First-principles data

Task: estimate the optB88-vdW on rev-vdW-DF2 geometries result for an ordered monolayer of the carboxylic acid C13H26O2 (R-COOH → RCOO* + ½ H2, R = dodecyl) on bare Cu(111) substrate (areal density 5.21 nm⁻², 2-molecule supercell) (remark: not checked against measurements).
Answer: ΔE_rxn per molecule (vs uncoated surface + gas, negative if favourable) -2.08 eV

Q: What does rev-vdW-DF2 give for an ordered monolayer of the amine C6H7N (R-NH2 → RNH2*, R = phenyl) on clean monoclinic HfO2(001) (areal density 3.79 nm⁻², 2-molecule supercell) (remark: not checked against measurements)?
A: The ΔE_rxn per molecule (vs uncoated surface + gas, negative if favourable) is -1.67 eV and the area-normalised energy of reaction between the uncoated substrate and the vapour (negative when exothermic) is -6.3 eV/nm².